## hexagonal Mg$_3$Pd$_2$AuIn$_3$ [P-62m]
r2SCAN results
plasma frequency: 5.27 eV
rms Fermi velocity: 9.15 ×10⁵ m/s
resistivity times mean free path: 17.6 ×10⁻¹⁶ Ω m²
lowest plasma frequency: 5.22 eV
highest plasma frequency: 5.29 eV
resistivity times mean free path along best axis: 16.1 ×10⁻¹⁶ Ω m²

## hexagonal Y$_6$CrBi$_2$ [P-62m]
r2SCAN+rVV10 results
plasma frequency: 1.88 eV
rms Fermi velocity: 2.76 ×10⁵ m/s
resistivity times mean free path: 40.9 ×10⁻¹⁶ Ω m²
lowest plasma frequency: 1.46 eV
highest plasma frequency: 2.51 eV
resistivity times mean free path along best axis: 21.3 ×10⁻¹⁶ Ω m²

## monoclinic Ba$_2$Pd$_3$Ga$_2$ [C2/m]
r2SCAN results
plasma frequency: 3.04 eV
rms Fermi velocity: 3.74 ×10⁵ m/s
resistivity times mean free path: 22.7 ×10⁻¹⁶ Ω m²
lowest plasma frequency: 1.87 eV
highest plasma frequency: 3.86 eV
resistivity times mean free path along best axis: 16.5 ×10⁻¹⁶ Ω m²

## tetragonal CuGa$_4$Al [I4/mcm]
r2SCAN results
plasma frequency: 6.87 eV
rms Fermi velocity: 9.64 ×10⁵ m/s
resistivity times mean free path: 11.0 ×10⁻¹⁶ Ω m²
lowest plasma frequency: 6.14 eV
highest plasma frequency: 8.13 eV
resistivity times mean free path along best axis: 8.47 ×10⁻¹⁶ Ω m²

## orthorhombic MoMn$_2$B$_4$ [Immm]
r2SCAN results
plasma frequency: 4.54 eV
rms Fermi velocity: 4.62 ×10⁵ m/s
resistivity times mean free path: 11.6 ×10⁻¹⁶ Ω m²
lowest plasma frequency: 4.17 eV
highest plasma frequency: 4.76 eV
resistivity times mean free path along best axis: 10.2 ×10⁻¹⁶ Ω m²

## tetragonal Mg$_2$Rh$_5$GeSi$_2$ [P4/mbm]
r2SCAN results
plasma frequency: 3.34 eV
rms Fermi velocity: 4.98 ×10⁵ m/s
resistivity times mean free path: 23.3 ×10⁻¹⁶ Ω m²
lowest plasma frequency: 2.18 eV
highest plasma frequency: 4.90 eV
resistivity times mean free path along best axis: 11.4 ×10⁻¹⁶ Ω m²

## tetragonal BaRhSn$_2$Ge [I4mm]
r2SCAN results
plasma frequency: 3.64 eV
rms Fermi velocity: 5.22 ×10⁵ m/s
resistivity times mean free path: 21.6 ×10⁻¹⁶ Ω m²
lowest plasma frequency: 3.35 eV
highest plasma frequency: 4.16 eV
resistivity times mean free path along best axis: 16.6 ×10⁻¹⁶ Ω m²

## hexagonal ThCuSi [P-6m2]
r2SCAN results
plasma frequency: 3.74 eV
rms Fermi velocity: 4.22 ×10⁵ m/s
resistivity times mean free path: 15.8 ×10⁻¹⁶ Ω m²
lowest plasma frequency: 3.67 eV
highest plasma frequency: 3.77 eV
resistivity times mean free path along best axis: 15.7 ×10⁻¹⁶ Ω m²

## ScIr3Ge7 [R-3c]
r2SCAN results
plasma frequency: 1.15 eV
rms Fermi velocity: 3.29 ×10⁵ m/s
resistivity times mean free path: 142 ×10⁻¹⁶ Ω m²
lowest plasma frequency: 0.90 eV
highest plasma frequency: 1.26 eV
resistivity times mean free path along best axis: 115 ×10⁻¹⁶ Ω m²

## hexagonal Ti$_4$InC$_2$As [P-6m2]
r2SCAN results
plasma frequency: 3.76 eV
rms Fermi velocity: 4.11 ×10⁵ m/s
resistivity times mean free path: 14.9 ×10⁻¹⁶ Ω m²
lowest plasma frequency: 2.60 eV
highest plasma frequency: 4.22 eV
resistivity times mean free path along best axis: 11.9 ×10⁻¹⁶ Ω m²

## tetragonal Y$_2$IrSn [P4/mmm]
r2SCAN results
plasma frequency: 4.91 eV
rms Fermi velocity: 5.78 ×10⁵ m/s
resistivity times mean free path: 13.0 ×10⁻¹⁶ Ω m²
lowest plasma frequency: 4.33 eV
highest plasma frequency: 5.17 eV
resistivity times mean free path along best axis: 11.5 ×10⁻¹⁶ Ω m²

## orthorhombic Sc$_5$ZrPd$_6$ [Immm]
r2SCAN results
plasma frequency: 5.32 eV
rms Fermi velocity: 5.24 ×10⁵ m/s
resistivity times mean free path: 9.84 ×10⁻¹⁶ Ω m²
lowest plasma frequency: 4.96 eV
highest plasma frequency: 5.54 eV
resistivity times mean free path along best axis: 9.17 ×10⁻¹⁶ Ω m²